DFT results

crystal	symmetry	system	functional	result
CsCl-type IrAl	-	Ir-site Au, 1/16 substitution	HSE06 hybrid DFT	substitution energy 2.91 eV
Bi1 In3 Mg12	P4/mmm	neutral Mg vacancy (site 1 of 5), 32-atom cell, chemical potentials of the pure elements	PET-OMAD-S (machine-learned potential)	formation energy E_f 0.67 eV
(110) Cr1 Nb1 surface	Pm-3m	6.5 Å thin film	r2SCAN+rVV10	electron work function 4.58 eV
(110) Al1 Co1 Fe2 surface	F-43m	8.0 Å thin film	DFT (PBEsol)	mean nearest-neighbour (NN) spacing 2.389 Å; slab thickness between the outermost nuclei 6.302 Å; minimum atomic pair distance r_min 2.358 Å
Bi2 Se2 Te1	R3m	-	HISS	electron effective mass 0.16 mₑ
(100) Ga5 P4 Sb1 surface	I-4	8.8 Å thin film	HSE06 hybrid DFT	calculated band gap E_g 1.66 eV
(001) Au1 Ni1 Sn4 surface	P2_1/c	13.2 Å thin film	r2SCAN meta-GGA	mean nearest-neighbour (NN) spacing 2.622 Å; slab thickness between the outermost nuclei 10.87 Å; minimum atomic pair distance r_min 2.501 Å
Y2NCl3	Pbcn	S substituting for Cl (3-fold site), 1 in 12	HSE06 hybrid DFT	substitution energy 2.80 eV